DFT results

Nb5MoN6 in P-31m was studied in HSE12, where its calculated band gap equals 0.00 eV.

Se2Te in C2 was studied in HSE, where its calculated band gap equals 0.81 eV.

Y2Si3Ge3 in C2/m was studied in WC, where its calculated band gap equals 0.00 eV.

A (110) slab of MgZrNi2Bi2 in I-42d (10.9 Å film) was studied in HSE12s (remark: doubtful: the gap is so narrow that the bands may be crossed or inverted), where its calculated band gap equals 0.14 eV.

Within HSE, a (110) slab of Ba5Mg in P4/mmm (6.1 Å film) is found to have a calculated band gap of 0.00 eV.

Within r2SCAN+SOC, a (001) slab of Ba2SnBi2 in Immm (5.1 Å film) is found to have a calculated band gap of 0.00 eV.

A (10-10) slab of HgBi2 in P-3m1 (11.7 Å film) was studied in HSE, where its calculated band gap equals 0.00 eV.

Within r²SCAN, a (101) slab of TiV5Mn4 in P4/mmm (11.2 Å film) is found to have a calculated band gap of 0.00 eV.

A (001) slab of Mo4AlS8 in I-4m2 (14.5 Å film) was studied in HSE (remark: doubtful), where its calculated band gap equals 0.53 eV.

A (001) slab of PdAu4Ag4 in I4/mmm (8.0 Å film) was studied in HSEsol, where its calculated band gap equals 0.00 eV.

Within GGA-PBEsol, the (001) surface of LuSn2 in Cmcm (10.6 Å film) is found to have a calculated band gap of 0.00 eV.

Within PBEsol+D3(BJ)+SOC, a two-dimensional crystal of ordered GaSe0.5S0.5 in R3m (1 layer) is found to have a calculated band gap of 2.21 eV.

Within HSE, SrAgBiSe3 in P2_1/m is found to have a calculated band gap of 1.50 eV.

Within sX-LDA, a (100) slab of Ba2OHI (about 12 Å thick (on the ordered crystal's own axes), with Ca for the outermost Ba) is found to have a calculated band gap of 3.94 eV.

The (001) surface of Pd2Ni in Immm (12.2 Å film) was studied in HSE, where its calculated band gap equals 0.00 eV.

Within HSE, the (11-20) surface of RhZn2Ga in P63/mmc (10.4 Å film) is found to have a calculated band gap of 0.00 eV.